DFT results

1. gaseous RhBr(CO)3, name: bromotricarbonylrhodium: ωB97X-D3(BJ) Rh-Br distance 2.442 Å, shortest Rh-C distance (center to ligand) 1.871 Å, longest Rh-C distance (center to ligand) 1.946 Å, smallest Br-Rh-C angle 86 degrees, largest Br-Rh-C angle 180 degrees, smallest C-Rh-C angle 94 degrees
2. gaseous RhBr(CO)3⁺, doublet, cation of: bromotricarbonylrhodium: ωB97X-D3(BJ) Rh-Br distance 2.359 Å, Rh-C distance (center to ligand) 1.989 Å, smallest Br-Rh-C angle 86 degrees, largest Br-Rh-C angle 159 degrees, smallest C-Rh-C angle 94 degrees, largest C-Rh-C angle 171 degrees
3. gaseous RhBr⁺, quartet, cation of: rhodium monobromide: ωB97X-D3(BJ) Rh-Br distance 2.311 Å
4. gaseous RhBr(CO), name: bromo(carbonyl)rhodium: ωB97X-D3(BJ) Rh-Br distance 2.410 Å, Rh-C distance 1.926 Å, Br-Rh-C angle 180 degrees